## AlSbF8 (C2/m, #12)
r²SCAN results
V/N: 13.0 Å^3/atom

## RhGa3P2 (Cmc21)
r2SCAN+rVV10 results
V/N: 16.4 Å^3/atom

## FeLiSiO4 (C2221, #20)
r²SCAN results
V/N: 12.2 Å^3/atom

## MgBe8P6 (P21/m)
r²SCAN results
V/N: 13.6 Å^3/atom

## GaO (P63/mmc, #194)
r²SCAN results
V/N: 13.0 Å^3/atom

## Ti5Co2ZnC5 (P4/mmm)
r²SCAN results
V/N: 10.7 Å^3/atom

## PtZnO2 (P42/mmc, #131)
r²SCAN results
V/N: 12.4 Å^3/atom

## Ti5Mn3N5 (P4/mmm, #123)
r²SCAN results
V/N: 10.5 Å^3/atom

## TaTiF7 (C2/m, #12)
r2SCAN+U+rVV10 results
V/N: 12.8 Å^3/atom

## FeTaO4 (Pmc21)
r²SCAN results
V/N: 12.0 Å^3/atom

## SnScSbS5 (Pnma, #62)
r2SCAN+rVV10 results
V/N: 24.0 Å^3/atom

## Ag2LiF6 (P321, #150)
r²SCAN results
V/N: 12.6 Å^3/atom

## GaMnSi (I4mm, #107)
r²SCAN results
V/N: 12.1 Å^3/atom

## NiMnCrNbTi (Cm, #8)
r²SCAN results
V/N: 13.9 Å^3/atom

## Ti2AlN3 (P63mc, #186)
r²SCAN results
V/N: 9.9 Å^3/atom

## Mo4Si (R32)
r²SCAN results
V/N: 14.8 Å^3/atom

## OsThMnLaO7 (Imm2, #44)
r2SCAN+U results
V/N: 13.5 Å^3/atom

## MnCuZnP2 (Pm)
r2SCAN+rVV10 results
V/N: 15.5 Å^3/atom

## Fe2CuO2F4 (P42/mnm, #136)
r2SCAN+rVV10 results
V/N: 10.8 Å^3/atom

## RhFeSc2 (Fm-3m, #225)
r²SCAN results
V/N: 16.1 Å^3/atom

## Ag3Cu4O8 (P-1)
r²SCAN results
V/N: 12.2 Å^3/atom

## L10 CrPt (P4/mmm)
r²SCAN results
V/N: 14.3 Å^3/atom

## ZnNiAsBr (P-3m1, #164)
r2SCAN+rVV10 results
V/N: 20.5 Å^3/atom

## Pd3TiSi3 (Cmc21, #36)
r²SCAN results
V/N: 14.4 Å^3/atom